{"formula": "GaAl2BN4", "sg": "I-4, #82", "xc": "PET-MAD-S 1.6 (machine-learned potential)", "VRH shear modulus G [GPa]": 152.8, "modulus of elasticity (Hill average) [GPa]": 373.8, "elastic stiffness coefficient c11 [GPa]": 361.8, "elastic stiffness coefficient c12 [GPa]": 154.5, "elastic stiffness coefficient c13 [GPa]": 163.7, "elastic stiffness coefficient c33 [GPa]": 339.6}
{"formula": "Li2InGaSeTe3", "sg": "P1", "case": "at 6 GPa", "xc": "rev-vdW-DF2", "average volume per atom [Å3/atom]": 22.7}
{"formula": "W2Nb", "sg": "Cmcm, #63", "xc": "DFT-PBEsol", "average volume per atom [Å3/atom]": 16.2}
{"formula": "Cu2InAlS4", "sg": "I-42m", "case": "on the lattice of Cu2GaAlS4", "xc": "DFT-PBEsol", "lowest zone-centre optic mode frequency (negative when imaginary) [cm^-1]": 60.34}
{"formula": "InGaAlAs3", "sg": "Imm2", "xc": "DFT-PBEsol", "remark": "without LO-TO splitting", "highest optical phonon frequency at Γ [cm^-1]": 357}
{"formula": "Ca3BSbO3", "sg": "P63/mmc", "xc": "DFT-PBEsol", "static k value": 13.9}
{"formula": "NaLiAg2HfS4", "sg": "P-42m, #111", "xc": "DFT (r2SCAN)", "highest phonon frequency at q = 0 for the cell used in the calculation [cm^-1]": 437.3, "mixing enthalpy with respect to P-43m NaAg3HfS4 and P-43m NaLi3HfS4 [meV per atom]": -6.674}
{"formula": "AlInGa2Sb3As", "sg": "Cm", "xc": "mBJ", "theoretical band gap [eV]": 0.80}
{"formula": "Mg2ZrS2O2", "sg": "Cm, #8", "xc": "M05", "theoretical band gap [eV]": 4.30}
{"formula": "Ga2Ge2O7", "sg": "C2/m", "xc": "DFT-PBEsol", "lowest zone-centre optic mode frequency (negative when imaginary) [cm^-1]": -26.80, "⟨ε∞⟩": 3.922, "directionally averaged long-wavelength refractive index": 1.980}
{"formula": "Nb3Te2", "sg": "I4/mmm", "case": "+2% biaxial strain in the (001) plane", "xc": "r2SCAN+D3(BJ)", "remark": "doubtful", "E_strained − E_unstrained [meV per atom]": 14.76}
{"formula": "ZnPd2Cu", "sg": "Fm-3m, #225", "case": "in the unit cell of MgPd2Cu", "xc": "MS0", "electronic density of states near the Fermi level (within about 0.2 eV) [states/eV per atom]": 0.174, "Fermi-surface average of vF [10⁵ m/s]": 9.572}
{"formula": "SrAuPtSi2", "sg": "I-4m2, #119", "xc": "r2SCAN+SOC", "average volume per atom [Å3/atom]": 19.0}
{"formula": "Hf2Zr4Ni3Ru3", "sg": "I4/mmm, #139", "xc": "HSEsol", "electronic density of states near the Fermi level (within about 0.4 eV) [states/eV per atom]": 0.579}
{"formula": "chalcopyrite AgGaS2", "sg": "I-42d, #122", "xc": "PBEsol+D3(BJ)", "remark": "doubtful", "⟨ε∞⟩": 7.544, "directionally averaged long-wavelength refractive index": 2.747, "measured": "electronic permittivity 5.7 (chalcopyrite), refractive index 2.4 (chalcopyrite)"}
{"formula": "BaMg2AuZn", "sg": "I4mm, #107", "xc": "hybrid DFT (HSE06)", "theoretical band gap [eV]": 0.00}
{"formula": "NbW3", "sg": "P4/mmm, #123", "xc": "DFT-PBEsol", "elastic stiffness coefficient c13 [GPa]": 185.6, "elastic stiffness coefficient c33 [GPa]": 487.2, "elastic stiffness coefficient c44 [GPa]": 115.6, "isotropic Poisson ratio (VRH)": 0.304, "aggregate compressional wave velocity VP [km s⁻¹]": 5.248, "speed of sound (shear waves, polycrystal) [km s⁻¹]": 2.783}
{"formula": "VSn", "sg": "P213, #198", "xc": "DFT-PBEsol", "room-temperature resistivity [uOhm cm]": 43.9}
{"formula": "Ti4Fe", "sg": "I4/m", "xc": "hybrid DFT (HSE06)", "ΔEf [eV per atom]": 0.06}
{"formula": "M'-type LuTaO4", "xc": "DFT-PBEsol", "θD^el [K]": 391.8}
{"formula": "SrAuAs", "sg": "P-6m2, #187", "xc": "MS2", "theoretical band gap [eV]": 0.00}
{"formula": "CaO4", "sg": "P2/m", "xc": "DFT (LDA)", "remark": "without LO-TO splitting", "highest optical phonon frequency at Γ [cm^-1]": 1406}
{"formula": "LaZnGa", "sg": "P63/mmc", "xc": "HSEsol", "theoretical band gap [eV]": 0.00}
{"formula": "V5Mo", "sg": "P-3m1, #164", "case": "(0001)-plane biaxial strain: +1.2%", "xc": "DFT (r2SCAN)", "strain perpendicular to the (0001) plane [%]": -1.998}